Calculated properties

crystal & system & functional & remark & result \\
\hline
atomic carbon (one atom) on a pristine freestanding monolayer h-BN nanosheet & - & HSE06-D3(BJ) on r²SCAN+rVV10 geometries & barely checked against measurements; a lower state that displaces an atom of the sheet isn't counted & BE at the most stable site (vs. gas-phase atom, positive if bound) 1.00 eV \\
clean Si-Co-Si trilayer-terminated CoSi$_{2}$(111) & surface Co atom (bonded to 7 Si, and to I of the adsorbate; 0.6 Å below the adsorbate-free surface's top heavy atom) beside reacted TiI4 (split into I3Ti (on Co and Si) and I (on Co and Si)), surface concentration Γ = 0.91 nm⁻² & PBEsol ΔSCF on r²SCAN+rVV10 geometries & its lab check passed, but had no case like this; other products may be lower & Co 2p3/2 CLS relative to the substrate component -0.18 eV \\